DFT results

crystal	space group	system	functional	result
Cs₃In₆Sb₂As₄	Immm, no. 71	spin-orbit: if heavy	the Boltzmann equation for a metal (r2SCAN, scaled by Ziman's formula, with PBEsol's spin-orbit correction)	phonon-limited resistivity at 77 K by Ziman's formula in r2SCAN, with any correction for spin-orbit coupling 11.29 μΩ cm
AlSI	P2₁3, no. 198	-	DFT-r2SCAN	calculated least direct gap 2.68 eV
(SF3)(BF4)	I23	element: S	BSE on r2SCAN	depth of the S K edge's first peak under the conduction band by the Bethe-Salpeter equation 8.7 eV; linear dichroism of the S K edge 0.00 Mb
Be₂AlPN₄	I4̄2m, no. 121	temperature: 300, mass of: Be, mass: 28.0	Boltzmann equation in the hybrid HSE06, with Be's mass set to 28	mean lattice thermal conductivity at 300 K by the Boltzmann equation in HSE06, with one element's mass changed 78.89 W/(m K); lattice thermal conductivity in its best direction at 300 K by the Boltzmann equation in HSE06, with one element's mass changed 82.86 W/(m K); lattice thermal conductivity in its worst direction at 300 K by the Boltzmann equation in HSE06, with one element's mass changed 70.94 W/(m K); ratio of the best direction's lattice thermal conductivity to the worst's at 300 K by the Boltzmann equation in HSE06, with one element's mass changed 1.17; mean lattice thermal conductivity with one isotope of each element at 300 K by the Boltzmann equation in HSE06, with one element's mass changed 78.91 W/(m K); mean width of the phonons, as a share of their frequency, at 300 K by the Boltzmann equation in HSE06, with one element's mass changed 0.38 %